Computed values

According to r²SCAN, Si₂GeAl [Cm, no. 8] (at the lattice parameters of Si₂GeSn) has a mean distance to the nearest neighbour of 2.514 Å and a mean distance from the Al site to its 8 nearest neighbours of 2.938 Å.

At the GGA-PBEsol level, ZrNiP [P6₃/mmc, no. 194] shows a resistivity at 300 K of 37.4 μΩ cm.

According to HSE, KAgSe [Cmcm] has a lowest optical phonon at the zone centre (negative if imaginary) of 42.71 cm⁻¹.

At the r²SCAN level, Sc₂RuCo [Fm3̄m, no. 225] shows a volume of 15.7 Å³ per atom.